According to r2SCAN+rVV10, a single N adatom on the Re(0001) surface has an adatom–Re bond length (shortest) at the lowest-barrier diffusion transition state of 1.88 Å, an adatom height at the transition state of the easiest hop, relative to the clean surface's outermost atom of 1.21 Å, a Bader charge at the transition state of the lowest-barrier hop of -1.12 e and a Hirshfeld spin moment (absolute value) of the diffusing adatom at the top of the lowest hopping barrier of 0.00 μ_B.